First-principles data

When La2ScInO6 [P21/c] is calculated with DFT (r2SCAN), the nearest-neighbour Sc–O distance is 2.09 Å, the nearest-neighbour In–O distance is 2.16 Å and the nearest-neighbour La–O distance is 2.38 Å.
When Au₃PdSn₄Sr₂ [P-4m2] is calculated with DFT (r2SCAN), the nearest-neighbour Au–Sn distance is 2.69 Å, the nearest-neighbour Pd–Sn distance is 2.71 Å and the nearest-neighbour Sr–Pd distance is 3.57 Å.